Within HSE06 ΔSCF on r2SCAN+rVV10 geometries, an O atom (bonded to H and C, and to Hf of the surface; donating an H bond to O) of intact adsorbed hexafluoroacetylacetone (enol) on amorphous HfO2 with 6.7 F per nm² (coverage 0.84 per nm²) (remark: its lab check passed, but had no case like this; one small patch, and a learned potential made the glass; the surface is metastable, as it has a lower form; a bond of the surface opens) is found to have an O 1s core ionization energy (relative to the vacuum level of the surface with no adsorbate, calibrated using one experimental peak) of 539.66 eV and an E$_B$(O 1s) − E$_B$(substrate O 1s) of 4.03 eV. A surface O atom (bonded to 3 Zn, and to Mg of the adsorbate; 1.4 Å below the adsorbate-free surface's top heavy atom) beside the adsorbed product of the step O-H* + MgCp2 → O-Mg(C5H5)* + CpH on hydroxylated wurtzite ZnO(10-10) bearing terminal OH, bridging OH and H$_2$O at 3.0, 3.0 and 3.0 per nm² respectively (surface coverage 0.75 nm⁻²) was studied in r2SCAN ΔSCF on r2SCAN+rVV10 geometries (remark: its lab check passed, but had no case like this; the product may have lower forms), where its O 1s core ionization energy (relative to the vacuum level of the surface with no adsorbate, calibrated using one experimental peak) equals 535.06 eV, its E$_B$(O 1s) − E$_B$(substrate O 1s) equals 0.11 eV, its O 1s BE shift from the substrate line (initial-state part only) equals -0.06 eV and its relaxation contribution to the O 1s chemical shift with respect to the substrate peak equals 0.17 eV. Within HSE06 ΔSCF on r2SCAN+rVV10 geometries, an O atom (in CHO2; bonded to C, and to In of the surface; one of 2 alike) of the adsorbed product of the step OH* + HCOOH → O2CH* + H2O on hydroxylated bixbyite In$_2$O$_3$(111) surface with 3.4 bridging OH groups per nm² (surface coverage 0.56 nm⁻²) (remark: the product may have lower forms) is found to have an O 1s core ionization energy (relative to the vacuum level of the surface with no adsorbate, calibrated using one experimental peak) of 536.34 eV and an E$_B$(O 1s) − E$_B$(substrate O 1s) of 2.52 eV. Within r2SCAN ΔSCF on r2SCAN+rVV10 geometries, a surface O atom (bonded to Si, and to Si of the adsorbate; level with the adsorbate-free surface's top heavy atom) beside the adsorbed product of the step O-SiH(NMe2)2* + O3 → O-SiH(NMe2)(NMeCH2-OOOH)* (earlier: SiH(NMe2)3 binds at O-H and loses NMe2 as HNMe2) on SiO$_2$(101) (α-cristobalite, single SiOH: 4.9 nm⁻²) (surface coverage 0.61 nm⁻²) (remark: its lab check passed, but had no case like this; the product may have lower forms) is found to have an O 1s core ionization energy (relative to the vacuum level of the surface with no adsorbate, calibrated using one experimental peak) of 537.78 eV, an E$_B$(O 1s) − E$_B$(substrate O 1s) of -0.20 eV, an O 1s BE shift from the substrate line (initial-state part only) of -0.10 eV and a relaxation contribution to the O 1s chemical shift with respect to the substrate peak of -0.10 eV. An O atom (in C2H2F3O2; bonded to H and C) of reacted CF3COOH (turned into C2H2F3O2 (with H from the slab, on Si)) on Si(111), with one H on each top Si atom (coverage 0.87 per nm²) was studied in PBEsol ΔSCF on r2SCAN+rVV10 geometries (remark: other products may be lower), where its O 1s core ionization energy (relative to the vacuum level of the surface with no adsorbate, calibrated using one experimental peak) equals 538.20 eV. A surface O atom (bonded to Al, and to Ti of the adsorbate; level with the adsorbate-free surface's top heavy atom) beside the adsorbed product of the step O-H* + Ti(NMe2)4 → O-Ti(NMe2)3* + HNMe2 on AlN (10-10) face with all top aluminum sites singly occupied by OH and all top nitrogen sites singly occupied by hydrogen (surface coverage 1.08 nm⁻²) was studied in HSE06 ΔSCF on r2SCAN+rVV10 geometries (remark: its lab check passed, but had no case like this; the surface is metastable, as it has a lower form; the product may have lower forms), where its O 1s core ionization energy (relative to the vacuum level of the surface with no adsorbate, calibrated using one experimental peak) equals 534.96 eV. An O atom (bonded to H and C; donating an H bond to O) of intact adsorbed acetylacetone (enol) on bare zinc-blende ZnS(110) (surface coverage 0.82 nm⁻²) was studied in HSE06 ΔSCF on r2SCAN+rVV10 geometries (remark: its lab check passed, but had no case like this), where its O 1s core ionization energy (relative to the vacuum level of the surface with no adsorbate, calibrated using one experimental peak) equals 539.24 eV. A surface O atom (bonded to H and 2 Al, and to Hf of the adsorbate; donating 2 H bonds to O; level with the adsorbate-free surface's top heavy atom) beside the adsorbed product of the step O-H* + HfI4 → O-HfI3* + HI on hydroxylated (0001) surface of α-Al$_2$O$_3$ with a bridging OH density of 15.3 nm⁻² (surface coverage 0.73 nm⁻²) was studied in PBEsol ΔSCF on r2SCAN+rVV10 geometries (remark: its lab check passed, but had no case like this; the product may have lower forms), where its O 1s core ionization energy (relative to the vacuum level of the surface with no adsorbate, calibrated using one experimental peak) equals 536.25 eV and its E$_B$(O 1s) − E$_B$(substrate O 1s) equals 1.91 eV. Within r2SCAN ΔSCF on r2SCAN+rVV10 geometries, an O atom (in C12H10Co2O6; bonded to C, and to 2 Al of the surface; one of 2 alike) of reacted dicobalt hexacarbonyl tert-butylacetylene (rearranged) on clean Al(111) surface (surface coverage 0.91 nm⁻²) (remark: its lab check passed, but had no case like this; other products may be lower) is found to have an E$_B$(O 1s) (E$_F$ = 0, calibrated to one experimental line) of 532.26 eV. An O atom (bonded to H and C; donating an H bond to O) of intact adsorbed acetic acid on clean Cu$_2$O(111) surface (surface coverage 0.81 nm⁻²) was studied in HSE06 ΔSCF on r2SCAN+rVV10 geometries (remark: its lab check passed, but had no case like this; another termination may be more stable; the surface is metastable, as it has a lower form; includes a rearrangement of the slab; less sure, as electrons probably drifted into a level that the hole pulls down), where its O 1s core ionization energy (relative to the vacuum level of the surface with no adsorbate, calibrated using one experimental peak) equals 538.66 eV and its E$_B$(O 1s) − E$_B$(substrate O 1s) equals 2.99 eV. A surface O atom (bonded to 2 H and Zr; donating an H bond to Se; 1.0 Å above the adsorbate-free surface's top heavy atom) beside reacted H2Se (split into HSe (on Zr) and H (on O)) on hydroxylated monoclinic ZrO2(-111), with 4.5 bridging OH per nm² (coverage 0.75 per nm²) was studied in PBEsol ΔSCF on r2SCAN+rVV10 geometries (remark: its lab check passed, but had no case like this; other products may be lower), where its O 1s core ionization energy (relative to the vacuum level of the surface with no adsorbate, calibrated using one experimental peak) equals 537.98 eV and its E$_B$(O 1s) − E$_B$(substrate O 1s) equals 3.15 eV. Within PBEsol ΔSCF on r2SCAN+rVV10 geometries, a surface O atom (bonded to H and 2 La, and to Si of the adsorbate; donating an H bond to Cl; 0.3 Å above the adsorbate-free surface's top heavy atom; one of 2 alike) beside reacted SiH2Cl2 (split into SiH2 (on O) and 2 × Cl (on La)) on hydroxylated hexagonal La2O3(0001), with 10.0 OH per nm² (coverage 0.83 per nm²) (remark: its lab check passed, but had no case like this; one of several forms of this termination; the surface is metastable, as it has a lower form; other products may be lower; a little less sure, as it converged slowly) is found to have an O 1s core ionization energy (relative to the vacuum level of the surface with no adsorbate, calibrated using one experimental peak) of 536.46 eV. An O atom (in CO; bonded to C) of the adsorbed product of the step CoCp(CO)2 → Co(C5H5)(CO)* + CO* on clean Ni(111) surface (surface coverage 1.20 nm⁻²) was studied in RPBE ΔSCF on r2SCAN+rVV10 geometries (remark: its lab check passed, but had no case like this; the product may have lower forms), where its E$_B$(O 1s) (E$_F$ = 0, calibrated to one experimental line) equals 530.76 eV. Within r2SCAN ΔSCF on r2SCAN+rVV10 geometries, an O atom (in OH; bonded to H, and to 4 Cu of the surface; one of 2 alike) of reacted H2O2 (split into 2 × OH (on Cu)) on bare Cu(100) (coverage 0.99 per nm²) (remark: other products may be lower) is found to have an E$_B$(O 1s) (E$_F$ = 0, calibrated to one experimental line) of 531.41 eV. Within r2SCAN ΔSCF on r2SCAN+rVV10 geometries, an O atom (in C6H15O3Ti; bonded to H and Ti; accepting an H bond from O, donating an H bond to O) of the adsorbed product of the step O-Ti(OiPr)3* + H2O → O-Ti(OH)(OiPr)2* + iPrOH (earlier: Ti(OiPr)4 binds at O-H and loses OiPr as iPrOH) on amorphous Ta2O5 with 4.7 OH per nm² (coverage 0.79 per nm²) (remark: its lab check passed, but had no case like this; one small patch, and a learned potential made the glass; the surface is metastable, as it has a lower form; the product may have lower forms) is found to have an O 1s core ionization energy (relative to the vacuum level of the surface with no adsorbate, calibrated using one experimental peak) of 535.39 eV, an E$_B$(O 1s) − E$_B$(substrate O 1s) of 0.15 eV, an O 1s BE shift from the substrate line (initial-state part only) of -0.53 eV and a relaxation contribution to the O 1s chemical shift with respect to the substrate peak of 0.68 eV. Within HSE06 ΔSCF on r2SCAN+rVV10 geometries, an O atom (bonded to C, and to Ga of the surface) of intact adsorbed acetylacetone (enol) on bare (010) β-Ga$_2$O$_3$ (surface coverage 0.73 nm⁻²) (remark: its lab check passed, but had no case like this; the surface is metastable, as it has a lower form; at best metastable, as a reacted form is lower; a bond of the surface opens) is found to have an O 1s core ionization energy (relative to the vacuum level of the surface with no adsorbate, calibrated using one experimental peak) of 537.76 eV and an E$_B$(O 1s) − E$_B$(substrate O 1s) of 1.46 eV. An O atom (bonded to N and Si of the surface) of adsorbed atomic O on β-Si$_3$N$_4$(0001):F,NH (6.0 and 6.0 nm⁻²) (surface coverage 0.67 nm⁻²) was studied in r2SCAN ΔSCF on r2SCAN+rVV10 geometries (remark: its lab check passed, but had no case like this; a bond of the surface opens), where its O 1s core ionization energy (relative to the vacuum level of the surface with no adsorbate, calibrated using one experimental peak) equals 537.75 eV. Within PBEsol ΔSCF on r2SCAN+rVV10 geometries, an O atom (bonded to C, and to 2 Mo of the surface) of intact adsorbed COS on bare Mo(110) (coverage 0.89 per nm²) (remark: its lab check passed, but had no case like this; partly dissociated, with a bond stretched by over 18%; at best metastable, as a reacted form is lower) is found to have an E$_B$(O 1s) (E$_F$ = 0, calibrated to one experimental line) of 531.42 eV. An O atom (in C5H7CuO2; bonded to C and Cu; one of 2 alike) of the adsorbed product of the step Cu(acac)2 → Cu(acac)* + acac* on clean Ir(111) surface (surface coverage 0.98 nm⁻²) was studied in RPBE ΔSCF on r2SCAN+rVV10 geometries (remark: its lab check passed, but had no case like this; the product may have lower forms), where its E$_B$(O 1s) (E$_F$ = 0, calibrated to one experimental line) equals 530.96 eV. An O atom (bonded to 3 Co of the surface) of the adsorbed product of the step OH* → O* + H* (earlier: OH is adsorbed alone) on clean Co(0001) surface (surface coverage 1.19 nm⁻²) was studied in r2SCAN ΔSCF on r2SCAN+rVV10 geometries (remark: the product may have lower forms), where its E$_B$(O 1s) (E$_F$ = 0, calibrated to one experimental line) equals 529.10 eV. A surface O atom (bonded to Ge, and to Si of the adsorbate; 0.1 Å above the adsorbate-free surface's top heavy atom) beside the adsorbed product of the step O-H* + SiH(NMe2)3 → O-SiH(NMe2)2* + HNMe2 on Ge(100)-(2×1) with one OH and one H coadsorbed on each dimer in a non-alternating arrangement along the row (surface coverage 0.78 nm⁻²) was studied in PBEsol ΔSCF on r2SCAN+rVV10 geometries (remark: its lab check passed, but had no case like this; the product may have lower forms), where its O 1s core ionization energy (relative to the vacuum level of the surface with no adsorbate, calibrated using one experimental peak) equals 535.50 eV. An O atom (in a molecule with no bond to the surface; bonded to H and O; donating an H bond to O; one of 2 alike) of intact adsorbed H2O2 on amorphous InGaZnO$_4$ surface at a coverage of 6.9 OH per nm² (surface coverage 0.86 nm⁻²) was studied in r2SCAN ΔSCF on r2SCAN+rVV10 geometries (remark: its lab check passed, but had no case like this; one small patch, and a learned potential made the glass; the surface is metastable, as it has a lower form; less sure, as electrons probably drifted into a level that the hole pulls down), where its O 1s core ionization energy (relative to the vacuum level of the surface with no adsorbate, calibrated using one experimental peak) equals 537.84 eV, its E$_B$(O 1s) − E$_B$(substrate O 1s) equals 3.29 eV and its relaxation contribution to the O 1s chemical shift with respect to the substrate peak equals 1.33 eV. An O atom (bonded to 1 Al at 1.78 Å, 1 Hf at 2.10 Å and 1 Zr at 2.22 Å; bonded to the added Al; 3.7 Å into the orthorhombic Hf0.5Zr0.5O2 from the electrode's outer plane that the polarization points away from) at Al on Zr's site (3.1 Å into the orthorhombic Hf0.5Zr0.5O2 from the electrode's outer plane that the polarization points away from) in a stack of orthorhombic Hf$_{0.5}$Zr$_{0.5}$O$_2$ capacitor with TiN(111) electrodes and an excess of 5.6 oxygen atoms per nm² was studied in PBEsol ΔSCF on r2SCAN geometries (remark: atoms' shifts narrowly missed their lab check; one small model of the interface; the oxide has a head-to-head domain wall; the oxide's binding energies are probably too high), where its O 1s core-electron binding energy (CEBE) from the Fermi level, with one-line calibration to experiment equals 531.40 eV.